Computed values

We ran r2SCAN+rVV10+SOC on the (110) face of tetragonal W2IrPt [P4/mmm, #123] (7.7 Å film) and found that its γ_surf is 3.65 J m-2.